Calculated properties

When Au4Zr (I4/m) (biaxial ε∥ = +1%, (001) plane) is calculated with HSEsol+SOC, the theoretical energy band gap is 0.00 eV. We ran TPSS on O9Pb3SrTa2 (P-3m1) (lattice parameters set to Ba3SrTa2O9 values) and found that its theoretical energy band gap is 2.56 eV.